{"formula": "Zn₄MnSe₄Te", "sg": "I4̄", "case": "at the lattice parameters of Cd₄MnSe₄Te", "xc": "r2SCAN", "calculated band gap [eV]": 0.99}
{"formula": "Nb₂AlMo", "sg": "Fm3̄m", "xc": "HSE06", "calculated band gap [eV]": 0.00}
{"formula": "TiNbW₂C₃", "sg": "Cm", "xc": "PBEsol", "calculated band gap [eV]": 0.00}
{"formula": "MeCN (C₂H₃N)", "sg": "P2₁/c", "case": "under 6 GPa", "xc": "LDA", "calculated band gap [eV]": 5.02}
{"formula": "SNF", "sg": "P4̄2₁c", "case": "under 3 GPa", "xc": "GW (G₀W₀@r2SCAN)", "calculated band gap [eV]": 5.64}
{"formula": "BaTiSn₂O₆", "sg": "P4mm", "case": "at the lattice parameters of BaZrSn₂O₆", "xc": "r2SCANh", "calculated band gap [eV]": 2.82}
{"formula": "lanthanum oxytelluride (La₂O₂Te)", "sg": "I4/mmm", "xc": "HISS", "calculated band gap [eV]": 3.13}
{"formula": "BWO (Bi₂WO₆)", "sg": "C2/m", "case": "biaxial ε_∥ = -3%, (100) plane", "xc": "DD-RSH-CAM", "calculated band gap [eV]": 3.41}